First-principles data

| Crystal | Space group | Case | Functional | Result |
|---|---|---|---|---|
| HfSnTe4 | I-4, no. 82 | neutral Hf-site vacancy (V_{Hf}), biaxial ε∥ = -1.2% on (001), 30 atoms/cell | PBEsol | calculated energy gap between occupied and unoccupied states 0.186 eV |
| InSbSTe2 | R3m, no. 160 | - | HSEsol | calculated bandgap 0.24 eV |